Compound & Case & Functional & Remark & Adsorption entropy from harmonic vibrational frequencies at 250 °C and 1 bar [J/(mol K)] \\
\hline
a-WO$_{3}$ with 4.1 OH/nm² (W native oxide model) & (1-ethyl-1,4-cyclohexadiene)(ethylbenzene)ruthenium adsorbed, 1.46 nm² cell & r²SCAN+rVV10 & an electron probably moves on adsorption; crowded by its periodic images; one patch of a glass that a learned potential made; the adsorbed molecule is an ion & -191 \\
amorphous Si$_{3}$N$_{4}$ with 4.3×10¹⁴ cm⁻² NH$_{2}$ and 4.3×10¹⁴ cm⁻² NH & (cyclopentadienyl)tris(dimethylamido)hafnium adsorbed, 1.16 nm² cell & r²SCAN+rVV10 & a lower, reacted state exists; one patch of a glass that a learned potential made; the slab has a lower form & -217 \\
OH-terminated amorphous HfO$_{2}$ (6.7 OH nm⁻²) & tetrakis(ethylmethylamido)hafnium adsorbed, 1.19 nm² cell & r²SCAN+rVV10 & crowded by its periodic images; includes a rearrangement of the surface; one patch of a glass that a learned potential made & -296 \\